{"compound": "hydroxylated m-ZrO2(001), bridging OH 7.5 nm⁻²", "system": "etch step *Zr + *OH + HBr(g) → *Zr-Br + H2O(g) (HBr turning OH into H2O), periodic slab with a lateral area of 1.07 nm²", "method": "r²SCAN+rVV10", "Zr-Br distance in the product between the atoms that were meant to bond [Å]": 3.34}